Calculated properties

| compound | case | theory | remark | result |
|---|---|---|---|---|
| bare Ru(0001) | reaction Hf(NEtMe)4 → Hf(NEtMe)3* + NEtMe* (Hf(NEtMe)4 = tetrakis(ethylmethylamido)hafnium) at a full inhibitor layer of ethanol (bound by EtOH → C2H5O* + ½ H2; 5.7 per nm²), 1.57 nm² cell | r2SCAN+rVV10 | not checked against measurements; a product has no bond to the surface, and might desorb; includes a rearrangement of the surface; the inhibitors move aside, over an unknown barrier | ΔE_rxn (separated reactants → adsorbed products) -0.54 eV |
| surface reaction MoO(CH2CHCH2)_ads → MoO_ads + CH2CHCH2_ads on Mo(110) with an O precoverage of 10.7 × 10¹⁴ atoms/cm² | slab cell with a surface area of 1.12 nm² | rev-vdW-DF2 | this method puts whole depositions too far uphill; the layer rearranges into a higher form than its reference, and a lower one may exist; an adsorbed state may be short-lived; the layer has a lower arrangement that the search missed | reaction energy at infinite separation of the adsorbed species 0.35 eV |